Calculated properties

- Na$_{2}$Ga$_{2}$Se$_{3}$Te [C2]: DFT (PBEsol) transverse sound velocity v$_{t}$ of the polycrystalline aggregate 1.263 km s⁻¹, Debye temperature derived from elastic moduli 140.6 K
- Sn$_{3}$Si$_{7}$ [I-4m2], +3% [110] uniaxial strain: SevenNet-l3i5 (machine-learned potential) lowest zone-center optical phonon frequency (negative if imaginary) 43.68 cm-1
- CaCu [Cmcm]: DFT (PBEsol) lowest zone-center optical phonon frequency (negative if imaginary) 121.4 cm-1, λ 0.188, electron mean free path at 300 K 16.43 nm
- Ba$_{2}$AgAuO$_{4}$ [C2/m]: SevenNet-l3i5 (machine-learned potential) lowest zone-center optical phonon frequency (negative if imaginary) 35.47 cm-1
- LuNbSe$_{4}$ [C2/c]: DFT (PBEsol) near-Fermi-level density of states (DOS, window half-width ≈ 0.4 eV) 0.189 states/eV per atom, arithmetic mean of the Voigt and Reuss shear moduli 28.96 GPa, aggregate Young's modulus Y (VRH) 76.33 GPa, Poisson's ratio (Hill) 0.318, aggregate compressional wave velocity V$_{P}$ 3.946 km s⁻¹, transverse sound velocity v$_{t}$ of the polycrystalline aggregate 2.039 km s⁻¹
- Mg2CdSn2Te5 [R3m]: HISS computed E$_{g}$ 0.7 eV
- SrPdCuGe2 [I-4m2], at 16 GPa: r2SCAN meta-GGA near-Fermi-level density of states (DOS, window half-width ≈ 0.2 eV) 0.414 states/eV per atom
- LaMnSi$_{3}$ [I4mm]: PET-OMat-S (machine-learned potential) ΔH$_{f}$ -0.5 eV/atom